compound & functional & remark & result \\
\hline
a single Ta adatom at a close-packed step of fcc Co(100) & transition-state theory on r2SCAN+rVV10 with RPBE's prefactor & this method missed its lab check on barriers; the adatom is metastable, as it's lower once it enters or rearranges the surface; the prefactor is assumed, and may be tenfold off & step-edge exchange rate per path for adatom descent at 25 °C 5800 s⁻¹; step-edge exchange rate per path for adatom descent at 100 °C 290000 s⁻¹; step-edge exchange rate per path for adatom descent at 250 °C 2.5e+07 s⁻¹; step-edge exchange rate per path for adatom descent at 400 °C 2.9e+08 s⁻¹ \\
a single Zn adatom at a B step (with a triangular microfacet) of Ag(111) & transition-state theory on PBEsol with r2SCAN+rVV10's prefactor & the same calculation in r2SCAN+rVV10 missed its lab check on barriers; the prefactor is assumed, and may be tenfold off & step-edge exchange rate per path for adatom descent at 25 °C 8.2e+09 s⁻¹; step-edge exchange rate per path for adatom descent at 100 °C 2.4e+10 s⁻¹; step-edge exchange rate per path for adatom descent at 250 °C 7.9e+10 s⁻¹ \\
a single Nb adatom at a close-packed step of Ni(100) & transition-state theory on RPBE & the same calculation in r2SCAN+rVV10 missed its lab check on barriers; the adatom is metastable, as it's lower once it enters or rearranges the surface; the prefactor is assumed, and may be tenfold off & step-edge exchange rate per path for adatom descent at 25 °C 670000 s⁻¹; step-edge exchange rate per path for adatom descent at 100 °C 1.4e+07 s⁻¹; step-edge exchange rate per path for adatom descent at 250 °C 4.8e+08 s⁻¹; step-edge exchange rate per path for adatom descent at 400 °C 3.3e+09 s⁻¹ \\
single Au adatom at an A step (with a square microfacet) of Mg(0001) & transition-state theory on r2SCAN+rVV10 & this method missed its lab check on barriers; the adatom is metastable, as it's lower once it enters or rearranges the surface; the prefactor is assumed, and may be tenfold off; only a scale, as the barrier is under 3 kT & step-edge exchange rate per path for adatom descent at 25 °C 5.4e+11 s⁻¹; step-edge exchange rate per path for adatom descent at 100 °C 5.9e+11 s⁻¹; step-edge exchange rate per path for adatom descent at 250 °C 6.5e+11 s⁻¹; step-edge exchange rate per path for adatom descent at 400 °C 6.9e+11 s⁻¹ \\